beta-silicon nitride (P6₃/m, hexagonal), boron–carbon complex (B_{Si}–C_{N}); HSE06 hybrid DFT; M_tot (q = +2) 0 Bohr magnetons; M_tot (q = +1) 1 Bohr magnetons; M_tot (q = 0) 0 Bohr magnetons; M_tot (q = -1) 1 Bohr magnetons; M_tot (q = -2) 0 Bohr magnetons
(100)-oriented Al₄CdO₇ surface (C2/c, monoclinic), terminated by a half-occupied layer of CdO, with AlO₂ beneath, from the bulk band edges; r2SCAN meta-GGA; IP 6.89 eV
MgMo₃S₄ (P1̄, triclinic), fluorine incorporated on the sulfur sublattice, site 2i at 0.21 0.67 0.2, in the growth that favours it most; r2SCAN with HSE06 band edges; formation energy E_f of the defect with charge +1 for a Fermi level at the top of the valence band 1.67 eV; formation energy E_f of the defect with charge -1 for a Fermi level at the top of the valence band 3.23 eV; formation energy E_f of the defect with charge -2 for a Fermi level at the top of the valence band 5.40 eV; formation energy E_f of the defect with charge -3 for a Fermi level at the top of the valence band 7.77 eV
AuSb2F12 (P-1), (100) surface, ending in F over 2 F, from the bulk band edges; HSE06 hybrid DFT; IP 10.48 eV
Mg2Al2S5 (P-3m1), interstitial H; HSE06 hybrid DFT; (-/+) thermodynamic transition level above the valence band edge 1.38 eV; (-/+) thermodynamic transition level below the conduction band edge 1.55 eV
(100)-oriented Cr₂GaV surface (Ama2, orthorhombic), Cr-terminated, with VCrGa beneath; r2SCAN meta-GGA; workfunction 3.67 eV
copper tantalum telluride (P4̄3m, cubic), copper vacancy, in the growth that favours it most; r2SCAN+rVV10 with HSE06 band edges; formation energy E_f of the defect with charge 0 for a Fermi level at the top of the valence band 1.08 eV; formation energy E_f of the defect with charge -1 for a Fermi level at the top of the valence band 1.18 eV
CaNi₃ (R3̄m, rhombohedral); r2SCAN meta-GGA; volume 14.2 Å3/atom
Ca₅O₆Sr (C2/m, monoclinic), self-trapped hole polaron; r2SCAN meta-GGA; self-trapping energy 0.29 eV
CaCu5-type YFe5 (P6/mmm), (0001) surface, ending in YFe2 over 3 Fe; r2SCAN meta-GGA; workfunction 3.79 eV
(100)-oriented AsCd₂Ge₂P₃ surface (C2, monoclinic), terminated by a half-occupied layer of P, with CdGe beneath, from the bulk band edges; r2SCAN meta-GGA; IP 5.38 eV
BaAl2Ge1.5Si0.5 (I4/mmm), random alloy; r2SCAN meta-GGA; average Al–Ge nearest-neighbor distance 2.58 Å; average Al–Si nearest-neighbor distance 2.54 Å
(101)-oriented δ-germanium(IV) sulfide surface, S-terminated, with S and Ge beneath, from the bulk band edges; HSE06 hybrid DFT; electron affinity (EA) 3.72 eV
klebelsbergite (H₂O₁₀SSb₄), antimony vacancy, site 4a at 0.1 0.41 0.16; r2SCAN with HSE06 band edges; (3-/2-) thermodynamic transition level above the valence band edge 1.62 eV; (3-/2-) thermodynamic transition level below the conduction band edge 3.03 eV
alpha-quartz germania, hafnium–vacancy complex (Hf_{Ge}–V_{Ge}); HSE06 hybrid DFT (remark: Hf_Ge–v_Ge(-2) can rearrange into a lower defect; v_Ge can rearrange into a lower defect); binding energy Eb ((Hf_{Ge}–V_{Ge})′′ formed from Hf_{Ge}× + V_{Ge}′′, energy released on pairing) 1.55 eV
(100)-oriented KSm(SO₄)₂·H₂O surface (P2₁/c, monoclinic), terminated by O (out of OH), with O (out of SO), S (out of SO), O, H (out of OH) and O beneath; r2SCAN meta-GGA; vertical relaxation of surface oxygen (negative towards the centre of the slab) -0.67 Å